DFT results

[derived from the RPA on formation and cohesion (on PBEsol's orbitals)] B2 nickel monoaluminide: mass-specific heat of formation −ΔHf/m from the RPA = 1.351 kJ/g
[derived from the RPA on formation and cohesion (on PBEsol's orbitals)] FeSi-type AlPd: mass-specific heat of formation −ΔHf/m from the RPA = 1.363 kJ/g
[derived from the RPA on formation and cohesion (on PBEsol's orbitals)] YB2C (Pbam): mass-specific heat of formation −ΔHf/m from the RPA = 1.998 kJ/g